Computed values

Within r2SCAN meta-GGA, LaAl2Si2 [P-3m1] is found to have a calculated band gap of 0.0 eV. Sr2Mn2SbAsF2 [P4mm] was studied in HSE06 hybrid DFT, where its calculated band gap equals 1.4 eV. AgTmTe2 [P3m1] was studied in r2SCAN+rVV10 (remark: 4f levels left out), where its calculated band gap equals 1.4 eV. RhAsO4 [I4_1md] was studied in GW (G0W0 from r2SCAN), where its calculated band gap equals 1.2 eV. AlHSe [P3m1] was studied in r2SCAN+rVV10, where its calculated band gap equals 3.4 eV. Within HSE06 hybrid DFT, Ruddlesden–Popper Li2SrNb2O7 [I4/mmm] is found to have a calculated band gap of 3.0 eV. Within GW (G0W0 from r2SCAN), AgZn2InS4 [Pmn2_1] is found to have a calculated band gap of 2.5 eV. Experiment gives Ag0.5In0.5ZnS2 (alloy) an optical gap of 1.95 eV (solid solution of ZnS and AgInS2). Within DD-r2SCANH with spin-orbit coupling, RbHS (rubidium hydrosulfide) [P2_1/m] is found to have a calculated band gap of 6.0 eV.